{"formula": "ordered Mg0.5Zn0.5Se", "sg": "P-4m2", "case": "Ba on the Mg site, chemically ordered alloy", "xc": "r2SCAN+rVV10", "remark": "this charge state isn't settled", "minimum Ba–Se interatomic distance in charge state +1 [Å]": 2.99, "barium displacement from the lattice site in the +1 charge state [Å]": 0.57, "minimum Ba–Se interatomic distance in charge state 0 [Å]": 3.02, "barium displacement from the lattice site in the 0 charge state [Å]": 0.03}